First-principles data

We ran hybrid DFT (HSE06) on TiY3N4 (space group Pm) and found that its bulk modulus K is 140 GPa.
We ran PET-OMAD-S (machine-learned potential) on VMo (space group Fd-3m) and found that its bulk modulus K is 215 GPa.
When Zr8MgAl (space group P4/m) is calculated with hybrid DFT (HSE06), the bulk modulus K is 87 GPa.
When Y3Se2SF3 (space group R32) is calculated with SevenNet-l3i5 (machine-learned potential), the bulk modulus K is 93 GPa.
When CaZnAgIn (space group F-43m) is calculated with PET-OMAD-S (machine-learned potential), the bulk modulus K is 55 GPa.
We ran DFT-PBEsol on ZrNbGe2Sb2 (space group P4mm) and found that its bulk modulus K is 122 GPa.
We ran DFT-PBEsol on SrMg2PtGe (space group I4mm) and found that its bulk modulus K is 61 GPa.
When Ta2V3C2N3 (space group P-6m2) is calculated with MACE-MPA-0 (machine-learned potential), the bulk modulus K is 269 GPa.